[r2SCAN+rVV10] Cs3Ag2BaBr9 in P-3m1: mean Cs Bader volume = 41.1 Å^3, mean Ag Bader volume = 17.1 Å^3, mean Ba Bader volume = 26.4 Å^3, mean Br Bader volume = 38.9 Å^3
[r2SCAN] tetragonal HfZr2Sb2 in P4/mbm: mean Hf Bader volume = 21.1 Å^3, mean Zr Bader volume = 16.9 Å^3, mean Sb Bader volume = 28.8 Å^3
[r2SCAN] orthorhombic Sc2ZrFe4Ge4 in Immm: mean Sc Bader volume = 11.0 Å^3, mean Zr Bader volume = 15.2 Å^3, mean Fe Bader volume = 13.7 Å^3, mean Ge Bader volume = 20.3 Å^3
[r2SCAN] tetragonal LaCu2AlSn in P4/nmm: mean La Bader volume = 22.7 Å^3, mean Cu Bader volume = 19.9 Å^3, mean Al Bader volume = 12.9 Å^3, mean Sn Bader volume = 24.5 Å^3